{"formula": "Pd5TiSb", "sg": "P4/mmm, no. 123", "case": "neutral vacant Ti site (Va_Ti), 28-atom cell, from the pure elements", "xc": "r2SCAN", "defect formation enthalpy ΔH_f [eV]": 2.40}